Calculations on Pt4Ni4Ge3Sn5 in Pm with revTPSS yield a DOS within ~0.4 eV of E_F of 0.434 states/eV per atom. With revPBE, we obtain for Pt2PdTe3 in Cmc2_1 (biaxial ε_∥ = +1%, (001) plane) a DOS within ~0.4 eV of E_F of 0.565 states/eV per atom. With PBE, we obtain for TaNbC2 in P-3m1 a DOS within ~0.4 eV of E_F of 0.337 states/eV per atom and a total energy with respect to the P3m1-ordered phase of 1.962 meV per atom. Calculations on Hf2ZrTi3H6 in Pm (+2.4% uniaxial strain along [001], other dimensions held) with PBE yield a DOS within ~0.4 eV of E_F of 0.611 states/eV per atom, an E(ε) − E(0) of 3.955 meV per atom and a tension-positive uniaxial stress of 4.696 GPa.